First-principles data

Task: estimate the r2SCAN+rVV10 result for atomic Cl adsorbed on fluorinated bixbyite In2O3(111), with 10.1 F per nm² (adsorbate loading of 0.56 per nm²) (remark: distant slab atoms move, so it may depend on the cell's size; one of several forms of this termination).
Answer: shortest bond from adsorbate Cl to surface In 2.44 Å